DFT results

Calculations on cubic Ag3Pt in No. 221 with r²SCAN yield a volume of 16.6 Å³/atom.
Calculations on cubic MgTb2S4 in No. 227 with HSE06 (remark: 4f levels left out) yield a calculated min. direct gap of 2.65 eV.
With Boltzmann equation in r2SCAN, with Ag's mass set to 180, we obtain for monoclinic ZnAg2GeSeS3 in No. 8 (temperature: 300, mass of: Ag, mass: 180.0) a wave-like tunneling fraction of the lattice thermal conductivity at 300 K from the Boltzmann transport equation in r2SCAN with the mass of one element altered of 16.10 %, a Γ_4ph/Γ_total of heat-carrying phonons at 300 K (r2SCAN, BTE, mass of one element changed) of 24.0 %, a mean free path above which phonons carry half of the heat at 300 K (Boltzmann transport equation, r²SCAN, altered mass for one element) of 5.0 nm, a BTE-calculated LTC along the a axis at 300 K using r2SCAN with one element assigned a different mass of 1.02 W m-1 K-1, a b-direction κ_ph at 300 K from the Peierls–Boltzmann equation at the r²SCAN level, with one element assigned a different atomic mass of 1.07 W m-1 K-1 and a κ_L along c at 300 K (r2SCAN BTE, mass of one atomic species changed) of 0.64 W m-1 K-1.
Calculations on Li7NbO6 in R3 with r2SCANh yield a volume of 9.1 Å³/atom.
With r2SCAN+rVV10, we obtain for SrMg2Sb2 in P-3m1 a κ_L along the highest-κ direction at 300 K (r2SCAN, BTE) of 8.27 W m-1 K-1.
Calculations on monoclinic Sr5P8 in No. 12 with AMSET without the carriers' screening of phonons (r2SCAN's bands fitted to HSE06's, with spin-orbit coupling) yield a ratio of POP to total scattering rate for holes in the pristine crystal at T = 600 K of 96 %, an AMSET p-type PF_best/PF_worst at 600 K and the optimal doping for the best axis of 4.7, a p-type PF_max (AMSET, best axis, 600 K) of 6.2 μW/(cm K²), an electrical conductivity σ computed with AMSET for 10¹⁹ cm⁻³ hole doping at 600 K of 9 S/cm and an AMSET-calculated mobility at 600 K for a hole concentration of 10¹⁹ cm⁻³ of 6 cm²/Vs.
Calculations on hexagonal GaAuMg in No. 189 with r²SCAN yield a ΔE_f of -0.45 eV/atom.
Calculations on Mg5SeS4 in R-3m with HSE06 yield a calculated energy band gap of 2.93 eV.
With r²SCAN, we obtain for tetragonal AgHf(001) surface in No. 129 an E_surf of 1.29 J m⁻².
Calculations on triclinic Ru2Ca3O9 in No. 2 with an independent-particle absorption spectrum (r2SCAN, shifted to HSE06's gap) yield a calculated optical absorption edge minus bandgap of 0.11 eV, a refractive-index anisotropy at 589 nm of 0.617 and an optical constant n at 589 nm of 2.71.
With r²SCAN, we obtain for cubic Co23B6 in No. 225 a compression modulus of 232 GPa.
With r²SCAN, we obtain for cubic TlSm2Te(331) surface in No. 225 an electron work function of 3.54 eV.
With r²SCAN, we obtain for triclinic VLaN3 in No. 1 (temperature: 900, carriers: electrons, doping: 19) an AMSET electron mobility along the second-best axis at 900 K of 2 cm²/Vs, a relative contribution of polar optical phonons to electron scattering in the pure crystal at 900 K of 90 %, a polar optical phonon scattering rate of electrons in the pure crystal at 900 K of 383.7 per ps, an electron mobility at n = 10¹⁹ cm⁻³ and 900 K (AMSET) of 2 cm²/Vs, a σ (AMSET, n_e = 10¹⁹ cm⁻³, T = 900 K) of 3 S/cm and a maximum n-type power factor along the best axis at 900 K (AMSET) of 14.4 μW/(cm K²).
With r²SCAN, we obtain for monoclinic Ti6ON5 in No. 12 a volume of 9.6 Å³/atom.
Calculations on pyrochlore Zr2Pr2O7 with r2SCANh yield a crystal density of 6.17 g/cm^3 and a formation energy ΔE_cp relative to the most competing phases of -43 meV atom⁻¹. Experiment gives it a density of 6270 kg/m³.
Calculations on tetragonal Ni4NaH8(110) surface in No. 119 (ISPIN = 1) with r²SCAN (remark: perhaps lowered by a distortion) yield an E_surf of 0.91 J m⁻².